DFT results

## t-Hf0.5Zr0.5O2:Be (P42/nmc) with 3.12% Be on the cation sublattice and 1.56% charge-compensating V_O on the O sublattice, film constrained in plane to the (111) net of the polar phase, biaxially strained by -2%, own lowest-energy orientation, alloy modeled by one Zr16Hf15BeO63 SQS
r²SCAN+rVV10 results
remark: the tetragonal cell is distorted, and is tetragonal only on average
mean Bader charge of Be: 1.77 e
mean Bader charge of Hf: 2.73 e
mean Bader charge of Zr: 2.69 e
mean Bader charge of O: -1.36 e